a calculation of effective masses (r²SCAN on HSE06's structure, without spin-orbit coupling) predicts that Mg3HgS4 in P-43m has a DOS effective mass of electrons mde of 0.24 m_e, a hole density-of-states effective mass of 5.28 m_e, a direction-averaged hole mass of 1.35 m_e, a smallest vertical gap to the next band up among states near the conduction band edge of 1.73 eV, an electron effective mass in the lightest direction of 0.24 m_e and an effective electron mass mn* in the direction of largest mass of 0.24 m_e.